When Pb substituting for Bi in rhombohedral BiFeO3 (R3c) (1 in 6) is calculated with PBE, the substitution energy E_sub is 0.76 eV.